## As_2O≡Ga• near Al2O3 on cation-terminated In0.5Ga0.5As(001), 0.5 Å into the In0.5Ga0.5As from interface 2, the lower cation-terminated (001) face of In0.5Ga0.5As against Al2O3, total charge 0, reaction: Ga• + HCl → Ga-Cl + H
r²SCAN+rVV10 results
remark: one path at one site in one model; the dangling bond's spin starts on another atom; the released atom ends up bonded, not free; the products have a lower arrangement; not checked against measurements
formation energy of the final state from the neutral dangling bond and gas-phase HCl: -1.35 eV

## Ga DB backed by three N atoms near the interface of SiO2 with the polar faces of GaN, 0.7 Å into the GaN from interface 1, the Ga face, (0001), of GaN against SiO2, total charge 0, reaction: among the atoms of Ga• + HCl, a step that breaks O-H and forms Ga-Cl
DFT-r2SCAN results
remark: one path at one site in one model; the products have a lower arrangement; not checked against measurements
formation energy of the final state from the neutral dangling bond and gas-phase HCl: 0.53 eV

## trivalent Si center back-bonded to two Si atoms and one O atom near the Si(001)/Al2O3 interface, 0.6 Å into the Si from interface 1, the upper (001) face of Si against Al2O3, total charge 0, reaction: Si• + HCl → Si-Cl + H
HISS results
remark: one path at one site in one model; the released atom ends up bonded, not free; the products have a lower arrangement; not checked against measurements
formation energy of the final state from the neutral dangling bond and gas-phase HCl: 0.45 eV

## trivalent Si center back-bonded to two Si atoms and one O atom near the Si(001)/SiO2 interface, 1.2 Å into the Si from interface 1, total charge 0, reaction: Si• + HCl → Si-Cl + H
LC-ωPBE results
remark: one path at one site in one model; the released atom ends up bonded, not free; an end point may not be fully relaxed; the path dips below its end; not checked against measurements
formation energy of the final state from the neutral dangling bond and gas-phase HCl: -0.30 eV